The (001) face of monoclinic InGaO3 (C2/m) (11.8 Å film) was studied in rev-vdW-DF2, where its calculated lowest direct band-gap energy E_dir equals 0.605 eV. Experiment gives bulk InGaO3 (β-Ga2O3 type, C2/m) a band gap of 3.3 eV (approximate).
The (110) face of cubic Li2PtSb (F-43m) (4.5 Å film) was studied in DFT-PBE, where its density of states within about 0.2 eV of the Fermi energy equals 0.415 states/eV per atom.
The (010) face of cotunnite (lead dichloride) (9.0 Å film) was studied in DFT-PBEsol, where its specific surface energy equals 0.15 J m⁻².
Neutral H at an interstitial site in trigonal ordered TiS0.5Se1.5 (P3m1) (24-atom cell, from the pure elements) was studied in PBE+D3(BJ), where its formation energy E_f equals 0.69 eV.
Within DFT-PBEsol, the (001) surface of rock-salt LiCl (Fm-3m) (10.1 Å film) (remark: doubtful) is found to have an avg. NN distance rNN of 2.486 Å and a minimum distance between any two atoms of 2.439 Å.
A neutral P vacancy defect in chalcopyrite MgSnP2 (32-atom cell) was studied in DFT-PBE, where its average outward breathing displacement of the defect's nearest neighbours equals 0.028 Å and its maximum atomic displacement in the host lattice equals 0.356 Å.
Within DFT-PBEsol, monoclinic ordered In0.4Al0.4Ga0.2As (C2) is found to have a D_calc of 4.873 g/cc, an avg. NN distance rNN of 2.491 Å, an a-axis lattice constant of 13.01 Å, a cell parameter along the b axis of 5.838 Å, a c-axis length of 9.201 Å and a ∠(a, c) of the conventional cell of 134.8 deg.
Within DFT-PBEsol, the (100) face of tetragonal ScCu2PS2 (I4/mmm) (5.5 Å film) is found to have a density of states within about 0.2 eV of the Fermi energy of 0.676 states/eV per atom.
Within PET-MAD-S 1.6 (machine-learned potential), HfTiVN3 (P3m1) is found to have a bulk elastic modulus of 243 GPa.
A (100) slab of NbSiAs (about 10 Å thick, with N for the outermost As) was studied in DFT-PBEsol, where its workfunction equals 4.42 eV.
CsSbWO6 (Imma) was studied in DFT-PBEsol, where its average volume per atom equals 15.3 Å³/atom.
Within DFT-PBE, the (001) face of monoclinic PtPdTe4 (P2_1/c) (10.0 Å film) is found to have a workfunction of 4.01 eV.
Within DFT-PBE, the (010) face of orthorhombic ordered Hf0.5Zr0.5Si2 (Amm2) (7.4 Å film) is found to have a calculated band-gap energy of 0.00 eV.
Sb on the As site in proustite (silver thioarsenite) (1 in 4) was studied in DFT-PBEsol, where its calculated largest energy gap near the Fermi level equals 0.750 eV and its calculated gap between the highest occupied and lowest unoccupied levels equals 0.750 eV. When undoped Ag3AsS3 (R3c) is measured, the band gap is 2.0 eV (approximate).
Within rev-vdW-DF2, W3MoS2Te6 (Pm) is found to have a density of states within about 0.4 eV of the Fermi energy of 0.312 states/eV per atom.
Within DFT-PBEsol, antifluorite lithium selenide is found to have a ⟨ε∞⟩ of 4.408, a static refractive index n(0) averaged over directions of 2.099 and an optical birefringence (extraordinary minus ordinary) of 0.000.